Simulation summary

sapphire (alumina), defect pair of a carbon-for-oxygen substitution and a gallium-for-aluminum substitution, charge +3, C1 symmetry; PBEsol at r2SCAN's lattice; mean distance from C to 2 O neighbours (for the defect's C) 1.417 Å
monoclinic zirconia [P2<sub>1</sub>/c, No. 14], defect pair of a carbon-for-oxygen substitution and a lanthanum-for-zirconium substitution, charge +3, at a 3-fold site of O, C1 symmetry; HSE06 at r2SCAN's lattice (remark: the structure may be metastable in r2SCAN); mean distance from C to 2 O neighbours (for the defect's C) 1.300 Å